Simulation summary

formula & case & functional & remark & log10 of the reverse rate constant in s⁻¹ at 300 °C, per site at unit coverages \\
\hline
elementary step BF$_2$* → BF* + F* on B-covered Mo(321) with 23.4 preadsorbed B atoms per nm² & 1.11 nm² cell & harmonic transition-state theory on optB88-vdW//rev-vdW-DF2 & the same calculation in rev-vdW-DF2 missed its lab check on clean surfaces' barriers; the surface itself rearranges; the layer rearranges into a lower form than its reference; the layer has a lower arrangement that the search missed; the barrier may be too high, as the path starts above the reactants' lowest state & 3.7 \\
the reaction Ru(acac)3* + H* → Ru(acac)2* + Hacac* on Ru(0001) & Hacac: acetylacetone (enol), acac: acetylacetonate & harmonic transition-state theory on RPBE//rev-vdW-DF2 & only an estimate, as no saddle converged & 5.8 \\